{"formula": "amorphous InGaZnO4 of low density (5.24 g/cm³)", "case": "O atom (neighbours Ga at 1.88 Å (which has 4 O), Ga at 1.90 Å (4 O), Zn at 1.98 Å (4 O)), defect-free, quenched sample 2, 1 eV broadening, energy scale calibrated to ZnO's measured peak", "xc": "r2SCAN with half a core hole", "remark": "such values missed their lab check; a learned potential made the glass", "O K-edge XANES onset energy at σ = 0.25 Mb [eV]": 532.30, "centroid energy of the O K-edge absorption spectrum between 528 and 548 eV [eV]": 538.93, "O K-edge XANES peak energy (peak 1 of 2) [eV]": 534.9, "absorption peak position E_peak at the O K edge (peak 2 of 2) [eV]": 539.0}
{"formula": "electron-induced loss of a singly charged fluorine cation from gas-phase AsF2Cl leaving neutral AsFCl and 2 free electrons", "xc": "r2SCAN-D4//ωB97X-D3(BJ)", "remark": "not checked against measurements", "0 K thermochemical threshold energy [eV]": 22.25}
{"formula": "wurtzite-phase ZnO in which selenium occupies 4.17% of the anion positions", "case": "no applied stress or strain, Zn48O46Se2 cell, mono-domain", "xc": "r2SCAN meta-GGA", "remark": "not checked against measurements", "piezoelectric modulus e33 [C m⁻²]": 1.23, "piezoelectric modulus e31 [C m⁻²]": -0.59, "piezoelectric modulus e15 [C m⁻²]": -0.47, "e31,f [C m⁻²]": -1.20}
{"formula": "TaOCl(OH)3(H2O)⁻ (aq)", "case": "singlet with a distorted octahedral ligand arrangement", "xc": "B3LYP-D4/C-PCM with no outer waters", "maximum harmonic vibrational wavenumber [cm^-1]": 3822}
{"formula": "a-InGaZnO (In:Ga:Zn = 4:1:1)", "case": "H atom (neighbours In at 1.95 Å (which has 5 O), In at 2.00 Å (5 O), In at 2.29 Å (4 O); nearest O at 2.83 and 2.87 Å) at an O vacancy holding two H (charge 0; as two H on metals; the missing O was bonded to 3 In and 1 Zn; nearest metals In at 2.1 Å, In at 2.1 Å, In at 2.1 Å, In at 3.3 Å and In at 3.8 Å)", "xc": "HSE06 on r2SCAN geometries", "remark": "such values missed their lab check, which had only other elements; a learned potential made the glass; includes a lasting rearrangement of the glass", "²H NMR quadrupolar coupling parameter C_Q [MHz]": 0.042, "electric field gradient asymmetry parameter": 0.66}
{"formula": "the gas-phase dissociation InMe(acac)⁺ → InMe⁺ + acac", "case": "acac: acetylacetonato", "xc": "ωB97M-V//ωB97X-D3(BJ)", "remark": "not checked against measurements", "D(0 K) [eV]": 4.03}
{"formula": "Ir(CH2CHCH2)(CO)* on Al/Ir-terminated IrAl(110)", "xc": "RPBE//rev-vdW-DF2", "remark": "the same calculation in rev-vdW-DF2 missed its lab check", "energy of formation from Ir(s), CH4(g), H2O(g) and H2(g) [eV]": 4.70}
{"formula": "the aqueous oxidation of the Ga-As bond of Ga(OH)2(H2O)-AsH2 (a cluster model of GaAs) by Cl2", "case": "3 further explicit waters, etchant at 1 mol/L", "xc": "LC-ωPBE-D3(BJ)/SMD//B3LYP-D4", "remark": "this method missed its lab check; includes the metal's uptake of water; the metal may hold too few waters", "relative Gibbs energy of the pre-reactive complex (25 °C, separated reactants as zero) [kJ/mol]": 9.4, "product-complex free energy at 25 °C, referenced to the free reactants [kJ/mol]": -312.1}
{"formula": "cubic Mo", "sg": "Im-3m", "case": "ledge along [1-11] on the (110)-oriented surface, one atomic layer in height, derived from (5 4 -1) without reconstruction, steps separated by terraces of width 11.5 Å", "xc": "DFT (PBEsol)", "remark": "such dipoles came out smaller than the few measured ones", "step dipole per period along the edge (positive values lower the work function) [D]": 0.156}
{"formula": "subsurface interstitial O under the Si-terminated CoSi2(111) surface", "case": "the most weakly bound atom of an adsorbed layer of 4.0 O atoms/nm² (2 per cell), with the others left on the surface, most stable site up to 2.58 Å deep", "xc": "BEEF-vdW on rescaled rev-vdW-DF2 geometries", "remark": "the same calculation in rev-vdW-DF2 missed its lab check on pure metals; the thin clean slab is slightly more stable with its upper planes slid", "energy with respect to surface-adsorbed O [eV]": 1.59}
{"formula": "wurtzite GaN", "case": "Ga vacancy defect (Vac_Ga), charge -2, spin 1/2, about Cs symmetry, nucleus: Ga with 4 N at 1.92 to 1.96 Å, 1.92 Å from the atom with the most spin, mean of 2 alike", "xc": "r2SCAN on HSE06 geometries", "remark": "the isotropic part lacks core polarization; in a test radical the isotropic part was over 25% off the all-electron value", "isotropic hyperfine parameter a(⁶⁹Ga) [MHz]": -102, "axial hyperfine coupling constant b of ⁶⁹Ga (with A∥ = a + 2b) [MHz]": 1.12}
{"formula": "orthorhombic Rh2Si", "sg": "Pnma", "case": "Rh-rich by 0.2 at.%", "xc": "r2SCAN + dilute-defect thermodynamics", "remark": "this method missed its lab check on diffusion in compounds; a lower path may exist", "apparent activation energy of b-axis diffusion at 300 °C, Si vacancy mechanism, formation plus migration [eV]": 3.41, "Q_eff ∥ b (300 °C, Rh antisite-vacancy pair, formation + migration) [eV]": 2.87, "effective activation energy for divacancy-mediated diffusion along the b axis at 300 °C (formation + migration) [eV]": 3.34}
{"formula": "bare Cu(111)", "case": "F atom (bonded to 3 Cu of the surface) of reacted ClF (split into F (on Cu) and Cl (on Cu)), coverage 1.14 per nm²", "xc": "PBEsol ΔSCF on r2SCAN+rVV10 geometries", "remark": "not checked against measurements; other products may be lower", "ΔBE(F 1s) vs. F bonded to Cl in ClF(g) (adsorbate-free surface work function Φ added) [eV]": -6.40}
{"formula": "a-In-Ga-Zn-O (In:Ga:Zn = 1:3:6) containing an O_i defect", "case": "at a site where it rests at charge 0 as a peroxide ion, with O bonded to Ga at 1.92 Å, Zn at 2.13 Å, Zn at 2.19 Å, and O bonded to Zn at 2.08 Å, Ga at 2.08 Å", "xc": "HSE06 hybrid DFT", "remark": "a learned potential made the glass; not checked against measurements, and a related check on crystals missed; the RPA puts such levels lower in energy; one site in one model; includes a lasting rearrangement of the glass", "trap depth Ec − Et (−2/0) [eV]": 1.32}
{"formula": "clean (110) surface of tungsten", "case": "C atom (in C6H15NSi; bonded to 3 H and C; one of 3 alike) of reacted SiH3(NiPr2) (split into C6H16NSi (on W) and H (on W)), coverage = 0.88/nm2", "xc": "r2SCAN on r2SCAN+rVV10 geometries", "remark": "other products may be lower; the hole is probably overscreened in this small cell; a charge-transfer final state, so the main line may lie higher", "q_Bader(C) with the core hole (hole charge included) [e]": -1.09, "ΔN_Bader of the adsorbate (core-hole state minus ground state, overestimates charge transfer)": 0.56}
{"formula": "dehydrated amorphous SiO2 with 1.4 free OH groups per nm² and strained, exposed Si atoms", "case": "reaction SiHCl3 → SiHCl2* + Cl* (opening one of the surface's Si-O bonds), in-plane cell area 1.45 nm², pressure of the gas 10 Pa", "xc": "transition-state theory on ωB97M-V//r2SCAN+rVV10", "remark": "r2SCAN+rVV10 missed its lab check on sticking probabilities; one patch of a glass that a learned potential made; the slab has a lower form", "Arrhenius activation energy of the reaction from the adsorbed state at 250 °C [eV]": 0.38, "log10[k(250 °C)/s⁻¹] for the adsorbed precursor state reacting": 7.8, "log10 kr (reverse reaction, kr in s⁻¹) at 250 °C": 0.9, "lg(rf / s⁻¹) per site, reverse reaction excluded, T = 250 °C": 1.1}